Calculated properties

vdW-DF3-opt2 run on thallium iridium oxide (TlIrO4) in #10 finished: ρ = 10.03 g/cc, E_hull (compound itself excluded from the hull) = 152 meV/atom, D(EF) = 0.45 per eV per atom
r2SCAN run on sodium lithium copper nitride (Na2LiCu3N2) in #12 finished: ρ = 3.86 g/cc, E_hull (compound itself excluded from the hull) = -7 meV/atom, cohesion energy = 3.26 eV/atom
r²SCAN+rVV10 run on orthorhombic ZnSnN2 in #33 finished: ρ = 6.59 g/cc, E_hull (compound itself excluded from the hull) = -107 meV/atom, cohesion energy = 3.84 eV/atom
r2SCAN run on LuIr3Be2 intermetallic in #191 finished: ρ = 15.12 g/cc, E_hull (compound itself excluded from the hull) = 60 meV/atom, cohesion energy = 6.24 eV/atom, D(EF) = 0.53 per eV per atom